DFT results

| compound | space group | theory | ΔH_f [eV/atom] |
|---|---|---|---|
| CaCuGe | P6_3/mmc | HSE06 | -0.42 |
| Sn2CGe | P3m1 | HSE06 | 0.70 |